Computed values

| crystal | space group | case | functional | remark | ²⁹Si isotropic hyperfine coupling constant [MHz] | ²⁹Si anisotropic hyperfine parameter b (with A∥ = a + 2b) [MHz] |
|---|---|---|---|---|---|---|
| diamond cubic silicon | Fd-3m, no. 227 | substitutional chromium, charge -1, spin 3/2, about C3v symmetry, nucleus: Si with 4 Si at 2.36 Å, 3.84 Å from the atom with the most spin, mean of 6 alike | PBEsol on HSE06 geometries | the isotropic part lacks core polarization | -7.35 | -0.01 |
| beta-silicon nitride | - | oxygen–vacancy complex (O_i–V_Si), charge +3, spin 1/2, about C1 symmetry, nucleus: Si with 4 N at 1.71 to 1.89 Å, 2.91 Å from the atom with the most spin | HSE06 hybrid DFT | the isotropic part lacks core polarization | -9.43 | -2.19 |
| 4H-silicon carbide | P63mc, no. 186 | vacancy–phosphorus complex (V_Si–P_Si), 4H polytype, charge -2, spin 1/2, on the hexagonal site of Si and the quasi-cubic site of Si, about C1 symmetry, nucleus: Si with 4 C at 1.83 to 1.91 Å, 1.83 Å from the atom with the most spin, the lower in isotropic coupling's size of 2 such | DD-PBE0 on HSE06 geometries | the isotropic part lacks core polarization | 26.7 | 0.50 |